Computed values

formula & case & theory & remark & result \\
\hline
neutral P atom interacting with a neutral Ni atom in vacuum & state: lowest found, energy reference: free atoms & scalar-relativistic CCSD(T) & not checked against measurements & interaction energy (0.2 Å apart) 8009.6 eV; interaction energy (0.25 Å apart) 5047.1 eV; interaction energy (0.3 Å apart) 3294.8 eV; interaction energy (0.35 Å apart) 2231.1 eV; interaction energy (0.4 Å apart) 1549.7 eV; interaction energy (0.45 Å apart) 1105.9 eV \\
a-In2O3 & In atom (bonded to 5 O at 2.02 to 2.27 Å), no defects, quench #2 & LAK on r2SCAN geometries & such values missed their lab check, which had only other elements; a learned potential made the glass & quadrupole coupling C_Q of ¹¹⁵In 159 MHz \\
reaction Me-amd* → CH3CNCH3* + CH3N* on Si-terminated IrSi(011) (axes b < a < c) & Me-amd: N,N'-dimethylacetamidinate & harmonic transition-state theory on rev-vdW-DF2 & this method missed its lab check on barriers & log10 of the forward rate constant in s⁻¹ (200 °C) 3.7; log10 of the forward rate constant in s⁻¹ (300 °C) 5.3; log10 of the forward rate constant in s⁻¹ (400 °C) 6.4; log10 of the backward rate constant in s⁻¹ (300 °C, per site at unit coverages) 9.1 \\
O-site N dopant in amorphous InGaZnO (In/Ga/Zn = 4/2/3) & O site, originally CN = 3 with r(O–In) = 2.07, 2.10, 2.17 Å & DD-PBE0 & a learned potential made the glass; not checked against measurements, and a related check on crystals missed; one site in one model & reaction energy of filling the O vacancy (negative if favourable) (from ½N2, charge 0 when empty and -1 when filled, Fermi level at the conduction band minimum) 1.19 eV; reaction energy of filling the O vacancy (negative if favourable) (from ½N2, charge +2 when empty and -1 when filled, Fermi level at the conduction band minimum) 0.65 eV \\